Relaxed structures from a DFT study of the recoil ejection of H from the surface of Si(100)-(2×1), with one H on each dimer atom, then modified (added HF: 5.1 per nm²)

They can include metastable forms, forms that only their symmetry keeps from distorting, and reference structures, such as a clean host or a free molecule. Many lattices were held, and may come from another functional. Learned potentials proposed many of the starting structures, and made any amorphous part.

A slab (6 F, 30 H and 56 Si atoms), relaxed in r2SCAN with the first 32 atoms held:
92
Lattice="10.8715 0 0 0 10.8715 0 0 0 26.1" pbc="T T F"
H 0.806 0.806 2.006
H 6.239 0.804 2
H 1.912 1.912 2.006
H 7.35 1.914 2
H 3.524 3.524 2.006
H 8.957 3.522 2
H 4.63 4.63 2.006
H 10.068 4.632 2
H 0.804 6.239 2
H 6.242 6.242 2.006
H 7.348 7.348 2.006
H 1.914 7.35 2
H 3.522 8.957 2
H 8.959 8.959 2.006
H 4.632 10.068 2
H 10.066 10.066 2.006
Si 0 0 2.928
Si 5.436 0 2.928
Si 2.718 2.718 2.928
Si 8.154 2.718 2.928
Si 0 5.436 2.928
Si 5.436 5.436 2.928
Si 2.718 8.154 2.928
Si 8.154 8.154 2.928
Si 4.077 1.359 4.287
Si 9.513 1.359 4.287
Si 1.359 4.077 4.287
Si 6.795 4.077 4.287
Si 4.077 6.795 4.287
Si 9.513 6.795 4.287
Si 1.359 9.513 4.287
Si 6.795 9.513 4.287
Si 2.716 0.001 5.579
Si 10.869 2.716 5.637
Si 8.151 5.438 5.574
Si 5.428 8.158 5.638
Si 8.16 0 5.651
Si 5.436 2.715 5.699
Si 2.723 5.433 5.656
Si 0 8.154 5.699
Si 1.387 1.328 6.94
Si 9.477 4.108 6.932
Si 6.82 6.763 6.928
Si 4.038 9.549 6.946
Si 6.822 1.326 7.052
Si 4.051 4.092 7.066
Si 1.386 6.773 7.057
Si 9.489 9.539 7.064
Si 10.832 5.392 8.348
Si 8.1 8.122 8.348
Si 0.043 0.041 8.377
Si 2.677 2.662 8.372
Si 8.17 2.771 8.352
Si 5.475 5.476 8.356
Si 2.738 8.204 8.374
Si 5.406 10.831 8.361
Si 10.008 1.889 9.549
Si 0.86 3.58 9.574
Si 4.569 7.293 9.552
Si 6.274 8.991 9.564
Si 4.071 1.332 9.724
Si 6.809 4.108 9.735
Si 9.477 6.77 9.68
Si 1.38 9.556 9.773
Si 5.347 2.807 11.032
H 1.191 3.915 10.982
H 4.236 6.938 10.954
Si 10.795 8.176 11.003
H 6.603 9.291 10.978
Si 8.244 5.38 11.093
Si 2.891 10.745 11.138
F 8.093 0.227 11.544
H 3.895 9.71 11.537
H 9.289 4.463 11.625
Si 9.329 1.224 11.662
H 4.407 3.743 11.711
H 9.84 8.995 11.792
F 2.162 6.012 12.046
H 6.092 2.059 12.076
F 10.454 0.416 12.45
Si 1.118 7.051 12.646
H 6.09 7.224 12.559
F 8.858 2.358 12.665
H 1.589 2.225 12.874
Si 7.238 6.379 12.959
Si 2.38 0.999 13.131
F 1.968 8.06 13.533
H 3.712 1.407 13.651
F 0.202 6.232 13.653
H 8.236 7.214 13.671
H 6.762 5.298 13.858
H 1.713 0.138 14.13
